DFT results

N_O in a-InGaZnO₄ (cooling rate 3 K/ps), fourfold-coordinated O site, originally 1.85 Å from Ga, 1.96 Å from Zn, 2.16 and 2.38 Å from two In
functional: HISS
remark: a learned potential made the glass; not checked against measurements, and a related check on crystals missed; one site in one model
charge-state transition level (+/-) under the CBM: 1.70 eV
charge-state transition level (+/-) referenced to the VBM: 1.80 eV